Calculated properties

RbTeSeO<sub>6</sub> (#74) by PBE => D<sub>calc</sub> 4.921 g/cm3, average distance from each atom to its closest neighbor 2.059 Å, lattice constant a 7.089 Å, unit-cell edge length b 7.271 Å, c 10.16 Å, mean Rb-site bond distance (CN = 6) 3.075 Å